First-principles data

a collision-limit estimate on ωB97M(2)//PBE0-D3(BJ) run on gas-phase reaction SnCl3(hfac) → SnCl3 + hfac, hfac: hexafluoroacetylacetonato (remark: not checked against measurements) finished: log10 of an upper bound on the high-pressure rate constant in s⁻¹ at 200 °C = -13.0, log10 of an upper bound on the high-pressure rate constant in s⁻¹ at 300 °C = -7.1, log10 of an upper bound on the high-pressure rate constant in s⁻¹ at 400 °C = -2.9
a collision-limit estimate on r²SCAN-D4//PBE0-D3(BJ) run on gas-phase reaction ZrF4(NH3) → ZrF4 + NH3 (remark: not checked against measurements) finished: log10 of an upper bound on the high-pressure rate constant in s⁻¹ at 200 °C = 6.6, log10 of an upper bound on the high-pressure rate constant in s⁻¹ at 300 °C = 8.3, log10 of an upper bound on the high-pressure rate constant in s⁻¹ at 400 °C = 9.5
a collision-limit estimate on ωB97M(2)//PBE0-D3(BJ) run on gas-phase reaction Pt(CO)3(PH3) → Pt(CO)2(PH3) + CO (remark: not checked against measurements; at the collision or kT/h limit) finished: log10 of an upper bound on the high-pressure rate constant in s⁻¹ at 400 °C = 13.1
a collision-limit estimate on ωB97M(2)//PBE0-D3(BJ) run on gas-phase reaction ReCp(CO)2(NMe3) → ReCp(CO)(NMe3) + CO (remark: not checked against measurements) finished: log10 of an upper bound on the high-pressure rate constant in s⁻¹ at 200 °C = -10.9, log10 of an upper bound on the high-pressure rate constant in s⁻¹ at 300 °C = -5.7, log10 of an upper bound on the high-pressure rate constant in s⁻¹ at 400 °C = -2.1